First-principles data

[GGA-PBE] Cd2ZnSe3 [I-4m2], -1% equibiaxial strain in (001): cell volume per atom = 27.4 Å^3/atom
[PET-MAD-S 1.6+D3(BJ) (machine-learned potential)] ordered BaZr0.5Ti0.5O3 [Amm2], ε_biax = +2% in the (100) plane, all other strains zero (remark: without LO-TO splitting): highest phonon wavenumber at q = 0 (without LO–TO splitting) = 699 cm⁻¹
[GGA-PBE] CuNi2O3 [P-3m1]: lattice parameter a = 2.968 Å, unit cell dimension c = 7.377 Å, crystal density = 6.753 g/cm^3, mean nearest-neighbour distance = 2.078 Å
[r²SCAN+D3(BJ)] vacancy-ordered double perovskite Cs2PdI6 (remark: without LO-TO splitting): highest phonon wavenumber at q = 0 (without LO–TO splitting) = 198 cm⁻¹
[GGA-PBE] HgZn3Se4 [P3m1]: Hill shear modulus = 21.35 GPa, Hill-averaged Young's modulus = 56.28 GPa, elastic tensor component C11 = 78.93 GPa, elastic tensor component C12 = 38.35 GPa, elastic tensor component C13 = 32.02 GPa
[rev-vdW-DF2] Mo3VTe8 [P-6m2], +3% equibiaxial strain in (0001): calculated E_gap = 0.00 eV
[GGA-PBEsol] TaP [Fm-3m]: DOS near EF (about ±0.2 eV) = 0.667 states/eV per atom, mean Fermi velocity ⟨vF⟩ = 7.351 10⁵ m/s
[mBJ] Zn6Te5S [P31m]: harmonic mean of the directional hole effective masses = 0.391 m_e
[optB88-vdW] PbS [F-43m] (remark: doubtful: the cell is unstable against strain in DFT): elastic tensor component C11 = 35.54 GPa, elastic tensor component C12 = 33.98 GPa, elastic tensor component C44 = -6.57 GPa
[GGA-PBE] Sn2FeNbO6 [P4/mmm], at 6 GPa: DOS near EF (about ±0.2 eV) = 0.335 states/eV per atom, spin polarisation in the vicinity of the Fermi level = -66.02 %, maximum local spin moment = 2.166 Bohr magnetons
[PBE+U] GeMnFe3O7 [P6_3]: heat of formation = -1.76 eV/atom
[r²SCAN] LaLuTaNbO8 [P2], -1% equibiaxial strain in (010): first-shell Nb bond distance (max.) = 1.958 Å, strain along the (010) plane normal = 1.042 %
[r²SCAN] NaGe2 [P-3m1]: cell volume per atom = 23.3 Å^3/atom
[GGA-PBE] Ta4NiAl11 [C222], -1% equibiaxial strain in (001): DOS near EF (about ±0.4 eV) = 0.367 states/eV per atom
[GGA-PBEsol] ReSeTe, nanosheet: DOS near EF (about ±0.2 eV) = 0.291 states/eV per atom
[DFT-LDA] Fe2PtNi [Pmmm], -1.2% uniaxial deformation along [010]: DOS near EF (about ±0.2 eV) = 0.712 states/eV per atom, mean Fermi velocity ⟨vF⟩ = 3.635 10⁵ m/s, spin polarisation in the vicinity of the Fermi level = -31.39 %, maximum local spin moment = 2.572 Bohr magnetons